r2SCAN meta-GGA predicts that ordered Ba<sub>0.25</sub>Ca<sub>0.75</sub>S [P4/mmm] has an E<sub>form</sub> of -2.38 eV/atom. SCAN+rVV10 gives Pt<sub>3</sub>Te<sub>4</sub>Se<sub>2</sub> [R3] a N(E) within ~0.4 eV of E<sub>F</sub> of 0.328 states/eV per atom. HSE06 hybrid DFT gives BeNaAs [P-6m2] an E<sub>form</sub> of -0.47 eV/atom. HSE06 hybrid DFT gives RbKAu2SeS [Amm2] (+1% biaxial strain in the (001) plane, other dimensions held) a calculated smallest valence-to-conduction band gap at the same k-point of 3.089 eV. DFT-LDA predicts that ordered Sn<sub>0.5</sub>Ge<sub>0.25</sub>Si<sub>0.25</sub> [Cm] has a N(E) within ~0.2 eV of E<sub>F</sub> of 0.393 states/eV per atom. PBEsol+DMFT gives Pd<sub>2</sub>CaAs<sub>3</sub>P [Imm2] a maximum PM-phase persistent d-shell moment of 0.010 Bohr magnetons, a largest instantaneous d-shell magnetic moment of 0.704 Bohr magnetons and a mass enhancement factor of 1.017. GGA-PBEsol predicts that GaYH<sub>6</sub> [R-3m] has a calculated E<sub>gap</sub> of 0.00 eV. r2SCAN+SOC gives VMo3N4 [P-3m1] a N(E) within ~0.2 eV of E<sub>F</sub> of 0.405 states/eV per atom. GGA-PBEsol predicts that Au<sub>2</sub>VNb [P4/mmm] (+0.75% biaxial strain in the (110) plane) has a V/N of 16.0 Å3/atom. SCAN predicts that FeSb<sub>2</sub> [I4/mcm] has a total magnetic moment per atom of 0.87 μ_B/atom. GW (G0W0@PBEsol) predicts that CsK4CuO2S [P4/mmm] has a calculated E<sub>gap</sub> of 2.53 eV. BEEF-vdW predicts that ZnH<sub>2</sub>CdO<sub>2</sub>Cl<sub>2</sub> [P3m1] has a lowest ω<sub>opt</sub>(Γ) (< 0 if imaginary) of -28.48 cm⁻¹. mBJ predicts that CsInC2S6 [R-3] has a conduction-band effective mass of 1.00 m_e. mBJ predicts that Ga3AlP3N [Pm] has a m<sub>h</sub>* (harmonic average over directions) of 0.379 m_e. HSE06 hybrid DFT gives MnLaSi [P4/nmm] (remark: doubtful) an E<sub>form</sub> of -0.57 eV/atom. PET-OMat-S (machine-learned potential) gives MoVTi<sub>2</sub>Si<sub>4</sub> [Pmm2] a compression modulus of 155 GPa.